Computed values

According to mBEEF, Sc₂H₂O₂SeS (space group No. 6) (remark: doubtful) has a hole mass (harmonic mean over directions) of 0.790 m_e.
At the TASK level, CdCu₂I₄ (space group No. 111) shows a hole mass (harmonic mean over directions) of 1.000 m_e.
At the rVV10 level, Hf2ZrS5Se (space group Cm) shows a hole mass (harmonic mean over directions) of 0.702 m_e.
At the DFT-PBEsol level, Cs₂AsOF₅ (space group No. 107) (remark: doubtful) shows a hole mass (harmonic mean over directions) of 3.275 m_e.
According to r²SCAN+D3(BJ)-ATM, SnAg₂MgS₄ (space group No. 111) has a hole mass (harmonic mean over directions) of 0.482 m_e.
According to TASK, zinc metasilicate (space group No. 38) (remark: doubtful) has a hole mass (harmonic mean over directions) of 1.972 m_e.
At the AM05 level, Zn₂Ba₂Sb₂O (space group No. 194) shows a hole mass (harmonic mean over directions) of 0.108 m_e.
According to DFT-r2SCAN, MoWPbSrO₈ (space group No. 82) has a hole mass (harmonic mean over directions) of 2.068 m_e.
At the OFR2 level, BiAlCd₂O₆ (space group No. 146) (remark: doubtful) shows a hole mass (harmonic mean over directions) of 2.505 m_e.
According to DFT-HSE06, Hg₄BeTe₅ (space group No. 82) has a hole mass (harmonic mean over directions) of 0.129 m_e.
According to DFT-PBEsol, SnC₅Si₂ (space group No. 82) has a hole mass (harmonic mean over directions) of 0.446 m_e.
At the r²SCAN+D4+SOC level, Cu₃PSSe₃ (space group No. 8) shows a hole mass (harmonic mean over directions) of 0.263 m_e.